1. Si(CH3)3(OC(CH3)(CHC(CH3)(O))) on Mo(110): detailed balance with unit sticking on rev-vdW-DF2 (remark: this method missed its lab check on binding energies) log₁₀ of the desorption rate coefficient in s⁻¹ at 200 °C -14.9, log₁₀ of the desorption rate coefficient in s⁻¹ at 300 °C -8.6, log₁₀ of the desorption rate coefficient in s⁻¹ at 400 °C -4.2
2. Si2Cl6 on the Si-terminated (111) surface of C54-phase TiSi2: detailed balance with unit sticking on optB88-vdW//rev-vdW-DF2 (remark: the same calculation in rev-vdW-DF2 missed its lab check on binding energies) log₁₀ of the desorption rate coefficient in s⁻¹ at 200 °C 10.8, log₁₀ of the desorption rate coefficient in s⁻¹ at 300 °C 11.8, log₁₀ of the desorption rate coefficient in s⁻¹ at 400 °C 12.4
3. MoF5 adsorbed on Si-terminated Mo3Si(110): detailed balance with unit sticking on r2SCAN+rVV10//rev-vdW-DF2 (remark: the same calculation in rev-vdW-DF2 missed its lab check on binding energies; some starts fell apart, so it may be short-lived) log₁₀ of the desorption rate coefficient in s⁻¹ at 200 °C -13.2, log₁₀ of the desorption rate coefficient in s⁻¹ at 300 °C -7.6, log₁₀ of the desorption rate coefficient in s⁻¹ at 400 °C -3.7
4. Si-terminated hexagonal MoSi2(10-11) with adsorbed SiBr3I: detailed balance with unit sticking on optB88-vdW//rev-vdW-DF2 (remark: the same calculation in rev-vdW-DF2 missed its lab check on binding energies) log₁₀ of the desorption rate coefficient in s⁻¹ at 200 °C 10.2, log₁₀ of the desorption rate coefficient in s⁻¹ at 300 °C 11.3, log₁₀ of the desorption rate coefficient in s⁻¹ at 400 °C 12.1
5. BH2Cl adsorbed on Rh(111): detailed balance with unit sticking on r2SCAN+rVV10//rev-vdW-DF2 (remark: the same calculation in rev-vdW-DF2 missed its lab check on binding energies; some starts fell apart, so it may be short-lived; the slab's lower magnetic state isn't used) log₁₀ of the desorption rate coefficient in s⁻¹ at 200 °C -12.1, log₁₀ of the desorption rate coefficient in s⁻¹ at 300 °C -7.1, log₁₀ of the desorption rate coefficient in s⁻¹ at 400 °C -3.6
6. NH3 adsorbed on the Al/Ir termination of IrAl(110): detailed balance with unit sticking on r2SCAN+rVV10//rev-vdW-DF2 (remark: the same calculation in rev-vdW-DF2 missed its lab check on binding energies) log₁₀ of the desorption rate coefficient in s⁻¹ at 200 °C 4.8, log₁₀ of the desorption rate coefficient in s⁻¹ at 300 °C 6.6, log₁₀ of the desorption rate coefficient in s⁻¹ at 400 °C 7.8
7. dmbd adsorbed on Ru(10-15), dmbd: 2,3-dimethylbutadiene: detailed balance with unit sticking on rev-vdW-DF2 (remark: this method missed its lab check on binding energies) log₁₀ of the desorption rate coefficient in s⁻¹ at 200 °C -15.5, log₁₀ of the desorption rate coefficient in s⁻¹ at 300 °C -9.7, log₁₀ of the desorption rate coefficient in s⁻¹ at 400 °C -5.6
8. CH2CO* on Cu(111): detailed balance with unit sticking on optB88-vdW//rev-vdW-DF2 (remark: the same calculation in rev-vdW-DF2 missed its lab check on binding energies) log₁₀ of the desorption rate coefficient in s⁻¹ at 200 °C 11.7, log₁₀ of the desorption rate coefficient in s⁻¹ at 300 °C 12.3, log₁₀ of the desorption rate coefficient in s⁻¹ at 400 °C 12.7
9. cyclo[CH(SiCl3)CHCHCHCH] adsorbed on Si-terminated ZrSi2(021) (axes c < a < b): detailed balance with unit sticking on r2SCAN+rVV10//rev-vdW-DF2 (remark: the same calculation in rev-vdW-DF2 missed its lab check on binding energies) log₁₀ of the desorption rate coefficient in s⁻¹ at 200 °C 1.8, log₁₀ of the desorption rate coefficient in s⁻¹ at 300 °C 4.8, log₁₀ of the desorption rate coefficient in s⁻¹ at 400 °C 6.9
10. adsorbed CH3Cl on Ni–Si-terminated NiSi(010) (lattice constants ordered b < a < c): detailed balance with unit sticking on optB88-vdW//rev-vdW-DF2 (remark: the same calculation in rev-vdW-DF2 missed its lab check on binding energies) log₁₀ of the desorption rate coefficient in s⁻¹ at 200 °C 11.1, log₁₀ of the desorption rate coefficient in s⁻¹ at 300 °C 11.7, log₁₀ of the desorption rate coefficient in s⁻¹ at 400 °C 12.0
11. CH3I adsorbed on Al-terminated theta-CuAl2(001): detailed balance with unit sticking on optB88-vdW//rev-vdW-DF2 (remark: the same calculation in rev-vdW-DF2 missed its lab check on binding energies) log₁₀ of the desorption rate coefficient in s⁻¹ at 200 °C 9.3, log₁₀ of the desorption rate coefficient in s⁻¹ at 300 °C 10.2, log₁₀ of the desorption rate coefficient in s⁻¹ at 400 °C 10.7
12. BH2OH adsorbed on W(110): detailed balance with unit sticking on optB88-vdW//rev-vdW-DF2 (remark: the same calculation in rev-vdW-DF2 missed its lab check on binding energies) log₁₀ of the desorption rate coefficient in s⁻¹ at 200 °C -5.2, log₁₀ of the desorption rate coefficient in s⁻¹ at 300 °C -1.2, log₁₀ of the desorption rate coefficient in s⁻¹ at 400 °C 1.6
13. Ni-terminated δ-Ni2Si(100) (axes b < a < c) with adsorbed cyclo[C(CH2CH3)(SiH3)CHCHCHCH]: detailed balance with unit sticking on optB88-vdW//rev-vdW-DF2 (remark: the same calculation in rev-vdW-DF2 missed its lab check on binding energies) log₁₀ of the desorption rate coefficient in s⁻¹ at 200 °C -10.6, log₁₀ of the desorption rate coefficient in s⁻¹ at 300 °C -5.3, log₁₀ of the desorption rate coefficient in s⁻¹ at 400 °C -1.6
14. adsorbed Si2H6 on the Si-terminated (011) facet of IrSi (axes chosen so that b < a < c): detailed balance with unit sticking on optB88-vdW//rev-vdW-DF2 (remark: the same calculation in rev-vdW-DF2 missed its lab check on binding energies; some starts fell apart, so it may be short-lived) log₁₀ of the desorption rate coefficient in s⁻¹ at 200 °C 10.9, log₁₀ of the desorption rate coefficient in s⁻¹ at 300 °C 11.6, log₁₀ of the desorption rate coefficient in s⁻¹ at 400 °C 12.1
15. Zn(C2H5)(hexafluoroacetylacetonate) adsorbed on Ir(111), hfac: hexafluoroacetylacetonate: detailed balance with unit sticking on rev-vdW-DF2 (remark: this method missed its lab check on binding energies; some starts fell apart, so it may be short-lived) log₁₀ of the desorption rate coefficient in s⁻¹ at 200 °C -6.8, log₁₀ of the desorption rate coefficient in s⁻¹ at 300 °C -2.0, log₁₀ of the desorption rate coefficient in s⁻¹ at 400 °C 1.3
16. chd adsorbed on Si-terminated Mo5Si3(110), chd: 1,3-cyclohexadiene: detailed balance with unit sticking on rev-vdW-DF2 (remark: this method missed its lab check on binding energies) log₁₀ of the desorption rate coefficient in s⁻¹ at 200 °C -0.4, log₁₀ of the desorption rate coefficient in s⁻¹ at 300 °C 2.9, log₁₀ of the desorption rate coefficient in s⁻¹ at 400 °C 5.2
17. adsorbed SiF4 on Si-terminated TaSi2(10-12): detailed balance with unit sticking on rev-vdW-DF2 (remark: this method missed its lab check on binding energies) log₁₀ of the desorption rate coefficient in s⁻¹ at 200 °C 12.9, log₁₀ of the desorption rate coefficient in s⁻¹ at 300 °C 13.1, log₁₀ of the desorption rate coefficient in s⁻¹ at 400 °C 13.3
18. cyclo[CH2CH2CH2CHCH]/HfSi(210) (Si termination, b < c < a): detailed balance with unit sticking on rev-vdW-DF2 (remark: this method missed its lab check on binding energies) log₁₀ of the desorption rate coefficient in s⁻¹ at 200 °C 7.3, log₁₀ of the desorption rate coefficient in s⁻¹ at 300 °C 8.9, log₁₀ of the desorption rate coefficient in s⁻¹ at 400 °C 10.0
19. atomic F adsorbed on Si-terminated CoSi2(111): detailed balance with unit sticking on RPBE//rev-vdW-DF2 (remark: the same calculation in rev-vdW-DF2 missed its lab check on binding energies) log₁₀ of the desorption rate coefficient in s⁻¹ at 200 °C -33.2, log₁₀ of the desorption rate coefficient in s⁻¹ at 300 °C -24.9, log₁₀ of the desorption rate coefficient in s⁻¹ at 400 °C -19.1
20. adsorbed CH3CHCH2 on Si-terminated NiSi2(111): detailed balance with unit sticking on rev-vdW-DF2 (remark: this method missed its lab check on binding energies) log₁₀ of the desorption rate coefficient in s⁻¹ at 200 °C 7.2, log₁₀ of the desorption rate coefficient in s⁻¹ at 300 °C 9.0, log₁₀ of the desorption rate coefficient in s⁻¹ at 400 °C 10.3
21. AlF adsorbed on the Al/Ni termination of NiAl(110): detailed balance with unit sticking on optB88-vdW//rev-vdW-DF2 (remark: the same calculation in rev-vdW-DF2 missed its lab check on binding energies) log₁₀ of the desorption rate coefficient in s⁻¹ at 200 °C -5.8, log₁₀ of the desorption rate coefficient in s⁻¹ at 300 °C -2.1, log₁₀ of the desorption rate coefficient in s⁻¹ at 400 °C 0.5
22. SiCl2F2 on the Ru/Si-terminated CsCl-type RuSi(110) surface: detailed balance with unit sticking on rev-vdW-DF2 (remark: this method missed its lab check on binding energies) log₁₀ of the desorption rate coefficient in s⁻¹ at 200 °C 13.1, log₁₀ of the desorption rate coefficient in s⁻¹ at 300 °C 13.5, log₁₀ of the desorption rate coefficient in s⁻¹ at 400 °C 13.7
23. adsorbed AlI on Al-terminated Al3Ta(110): detailed balance with unit sticking on RPBE//rev-vdW-DF2 (remark: the same calculation in rev-vdW-DF2 missed its lab check on binding energies; the surface itself rearranges; some starts fell apart, so it may be short-lived) log₁₀ of the desorption rate coefficient in s⁻¹ at 200 °C 4.0, log₁₀ of the desorption rate coefficient in s⁻¹ at 300 °C 6.1, log₁₀ of the desorption rate coefficient in s⁻¹ at 400 °C 7.6
24. cyclo[CH(SiCl3)CHCHCHCH] on Si-terminated PtSi(011) (axes b < a < c): detailed balance with unit sticking on r2SCAN+rVV10//rev-vdW-DF2 (remark: the same calculation in rev-vdW-DF2 missed its lab check on binding energies) log₁₀ of the desorption rate coefficient in s⁻¹ at 200 °C -6.9, log₁₀ of the desorption rate coefficient in s⁻¹ at 300 °C -2.3, log₁₀ of the desorption rate coefficient in s⁻¹ at 400 °C 0.8